Task: estimate the DFT (r2SCAN) result for the (Mg_Hf + Cu_i) complex in monoclinic hafnia (space group P21/c, No. 14) (energetically preferred configuration in each charge state) (remark: not checked against measurements).
Answer: (+/0) defect level above the top of the valence band 0.82 eV, pressure coefficient of ε(+1/0) − E_V 2 meV/GPa and pressure coefficient of the depth of the (+1/0) charge transition level below the conduction band edge 3 meV/GPa

Task: estimate the DD-RSH-CAM result for the W_Ge defect in germanium (remark: an unsure finite-size correction; spin-orbit coupling matters here, and is left out; less sure for a partly filled d or f shell; a charge may not be stable; this method missed its lab check).
Answer: (0/-) defect level above the top of the valence band 0.67 eV and (0/-) defect level below the bottom of the conduction band 0.05 eV

Task: estimate the r²SCAN with HSE06 band edges result for Ti on Y's site in rhombohedral YOF (space group R-3m) (remark: less sure for a partly filled d or f shell; the host's gap may be too narrow; this method missed its lab check).
Answer: (+/0) defect level above the top of the valence band 4.26 eV, (+/0) defect level below the bottom of the conduction band 2.38 eV, (0/-) defect level above the top of the valence band 5.05 eV and (0/-) defect level below the bottom of the conduction band 1.59 eV

Task: estimate the hybrid DFT (HSE06) result for the O-site N dopant in a-InGaZnO4 (3 K/ps quench) (O position, pre-defect bond distances (Å): 1.85 (Ga), 1.96 (Zn), 2.16 (In), 2.38 (In)) (remark: a learned potential made the glass; not checked against measurements, and a related check on crystals missed; one site in one model).
Answer: (+/-) defect level above the top of the valence band 1.27 eV

Q: What does hybrid DFT (HSE06) give for Cr on Si's site in 4H-SiC (space group P63mc) (on the 2b site with 4 C neighbours at a mean 1.89 Å) (remark: less sure for a partly filled d or f shell; the host's gap may be too narrow; this method missed its lab check)?
A: The (0/-) defect level above the top of the valence band is 2.37 eV and the (0/-) defect level below the bottom of the conduction band is 0.77 eV.
Experiment gives SiC (4H, P63mc) a defect level below the conduction band of 0.15 eV (for Cr, acceptor) and a defect level below the conduction band of 0.74 eV (for Cr, acceptor).

Task: estimate the hybrid DFT (HSE06) result for the C_N defect in sinoite (disilicon dinitride oxide) (energetically preferred configuration in each charge state) (remark: not checked against measurements).
Answer: (+/0) defect level above the top of the valence band 0.11 eV, pressure coefficient of ε(+1/0) − E_V 16 meV/GPa and pressure coefficient of the depth of the (+1/0) charge transition level below the conduction band edge 42 meV/GPa

Task: estimate the hybrid DFT (HSE06) result for the Ru_In defect in cubic In3AlAs4 (space group P-43m, No. 215) (ordered alloy) (remark: spin-orbit coupling matters here, and is left out; less sure for a partly filled d or f shell; a lower state may be missing; a charge may not be stable).
Answer: (0/-) defect level above the top of the valence band 1.01 eV and (0/-) defect level below the bottom of the conduction band 0.03 eV

Q: What does r²SCAN+rVV10 give for ruthenium atom replacing hafnium in a free-standing 1T-HfS2 monolayer (remark: such values missed their lab check)?
A: The (+/0) defect level above the top of the valence band is -0.01 eV, the (+/0) defect level below the bottom of the conduction band is 1.63 eV, the defect level ε(+1/0) with respect to the vacuum level is -6.71 eV, the (0/-) defect level above the top of the valence band is 0.70 eV, the (0/-) defect level below the bottom of the conduction band is 0.93 eV and the defect level ε(0/-1) with respect to the vacuum level is -6.01 eV.